First-principles data

Compound; Space group; Case; Method; Remark; DOS near E_F (about ±0.2 eV) [states/eV per atom]
AgIr2Mg6(0001) surface; P-3m1; 8.5 Å slab; r2SCAN+rVV10; -; 0.307
Mo3Ti(110) surface; Fm-3m; 8.8 Å slab; DFT-LDA; -; 0.993
Ge2PdPt5Si(010) surface; Amm2; 17.1 Å slab; r2SCAN+D3(BJ); -; 0.269
Ti2Pd2Ag; P4/mbm; -; r2SCAN meta-GGA; -; 0.809
In2GaP2As; P-3m1; (11-20) surface, 9.5 Å film; AM05; -; 0.348
SrMg2Zn2In2; R-3m; (11-20) surface, 11.5 Å film; DFT (PBEsol); doubtful; 0.472
ordered Ta0.5Nb2.5W(100) surface; I4/mmm; 11.4 Å slab; r2SCAN+SOC; -; 0.995
Ag2AuIn(100) surface; I4/mmm; 4.1 Å slab; r2SCAN+SOC; doubtful; 0.230